Ca2MgAgN in P4/mmm | r²SCAN | avg. Bader charge (Ca): 1.36 e | avg. Bader charge (Mg): 1.46 e | avg. Bader charge (Ag): -1.91 e | avg. Bader charge (N): -2.26 e
La2RhGe2 in C2/m | r²SCAN | avg. Bader charge (La): 1.41 e | avg. Bader charge (Rh): -1.09 e | avg. Bader charge (Ge): -0.87 e
LaAu8Bi3 in R3m | r²SCAN | avg. Bader charge (La): 1.71 e | avg. Bader charge (Au): -0.35 e | avg. Bader charge (Bi): 0.36 e
Co3MnTe4 in P-43m | r²SCAN | avg. Bader charge (Co): 0.47 e | avg. Bader charge (Mn): 0.83 e | avg. Bader charge (Te): -0.56 e
MnHf3Te8 in R-3m | r2SCAN+rVV10 | avg. Bader charge (Mn): 0.92 e | avg. Bader charge (Hf): 1.81 e | avg. Bader charge (Te): -0.79 e
Pa4PuO10 in R-3m | r²SCAN | avg. Bader charge (Pa): 2.77 e | avg. Bader charge (Pu): 2.15 e | avg. Bader charge (O): -1.32 e
cobalt(III) bromide (CoBr3) in C2/m | r2SCAN+U+rVV10 | avg. Bader charge (Co): 1.11 e | avg. Bader charge (Br): -0.37 e
Ag2BO2F in Cmcm | r²SCAN | avg. Bader charge (Ag): 0.64 e | avg. Bader charge (B): 2.44 e | avg. Bader charge (O): -1.42 e | avg. Bader charge (F): -0.87 e
Rh6In2Sn3B2 in P-62m | r²SCAN | avg. Bader charge (Rh): -0.59 e | avg. Bader charge (In): 0.62 e | avg. Bader charge (Sn): 0.70 e | avg. Bader charge (B): 0.10 e
Ba3Pd3Zn2 in Cmcm | r²SCAN | avg. Bader charge (Ba): 1.14 e | avg. Bader charge (Pd): -1.10 e | avg. Bader charge (Zn): -0.06 e
Zr2Rh3Cu in P-3m1 | r²SCAN | avg. Bader charge (Zr): 1.69 e | avg. Bader charge (Rh): -1.09 e | avg. Bader charge (Cu): -0.12 e
Co2Sn3 in P6_3/mmc | r²SCAN | avg. Bader charge (Co): -0.35 e | avg. Bader charge (Sn): 0.23 e
Nb5Pt4Zn in P4/mmm | r²SCAN | avg. Bader charge (Nb): 1.02 e | avg. Bader charge (Pt): -1.12 e | avg. Bader charge (Zn): -0.60 e
RbNaTl2Cl8 in I-4 | r2SCAN+rVV10 | avg. Bader charge (Rb): 0.86 e | avg. Bader charge (Na): 0.91 e | avg. Bader charge (Tl): 1.37 e | avg. Bader charge (Cl): -0.56 e
Nb4B3C2 in Cmcm | r²SCAN | avg. Bader charge (Nb): 1.55 e | avg. Bader charge (B): -0.83 e | avg. Bader charge (C): -1.86 e
C8H5F3OS in P2_1/c | r2SCAN+rVV10 | avg. Bader charge (C): 0.32 e | avg. Bader charge (H): 0.08 e | avg. Bader charge (O): -1.15 e | avg. Bader charge (S): 0.21 e | avg. Bader charge (F): -0.67 e
FeGeOSe in Pca21 | r²SCAN | avg. Bader charge (Fe): 1.09 e | avg. Bader charge (Ge): 1.16 e | avg. Bader charge (O): -1.30 e | avg. Bader charge (Se): -0.95 e
NaCdMnCl5 in C2/c | r2SCAN+U+rVV10 | avg. Bader charge (Na): 0.91 e | avg. Bader charge (Cd): 1.24 e | avg. Bader charge (Mn): 1.42 e | avg. Bader charge (Cl): -0.71 e
Li2Cu2ZrSe4 in C2/m | r²SCAN | avg. Bader charge (Li): 0.90 e | avg. Bader charge (Cu): 0.36 e | avg. Bader charge (Zr): 2.00 e | avg. Bader charge (Se): -1.13 e
BaCuAl2 in Cmcm | r²SCAN | avg. Bader charge (Ba): 1.14 e | avg. Bader charge (Cu): -2.07 e | avg. Bader charge (Al): 0.47 e
LaRhGa4 in Cmcm | r²SCAN | avg. Bader charge (La): 1.41 e | avg. Bader charge (Rh): -1.12 e | avg. Bader charge (Ga): -0.07 e
Ba6Sn2NS in Fm-3m | r2SCAN+rVV10 | avg. Bader charge (Ba): 1.23 e | avg. Bader charge (Sn): -2.01 e | avg. Bader charge (N): -1.89 e | avg. Bader charge (S): -1.49 e
MgCoBO4 in Pnma | r2SCAN+U | avg. Bader charge (Mg): 1.77 e | avg. Bader charge (Co): 1.50 e | avg. Bader charge (B): 2.42 e | avg. Bader charge (O): -1.42 e
BaRuOF4 in Pbcm | r²SCAN | avg. Bader charge (Ba): 1.76 e | avg. Bader charge (Ru): 2.02 e | avg. Bader charge (O): -0.92 e | avg. Bader charge (F): -0.71 e